In3N6Sc2Y (Pmm2, No. 25), neutral antisite Sc on the In sublattice (site 3 of 3), 24-atom supercell, elemental reference states by rSCAN (remark: doubtful: it includes the strain energy of another functional's geometry) → formation enthalpy -4.27 eV
Si6Ti9V (P312, No. 149), neutral vanadium interstitial, 32-atom supercell, elemental reference states by r²SCAN → formation enthalpy 2.71 eV
O15Sb2Sr5Ta2 (P3m1, No. 156) by LDA (remark: doubtful: it includes the strain energy of another functional's geometry) → formation enthalpy -3.05 eV/atom
Ge2Hf3 (P4/mbm, No. 127), W at the Hf position (6-fold site), 1 of 18 replaced by r²SCAN → lattice parameter a 7.099 Å, cell length c 3.666 Å, average distance from the dopant site to its 6 nearest neighbors 2.741 Å, relative change in volume per atom -1.477 %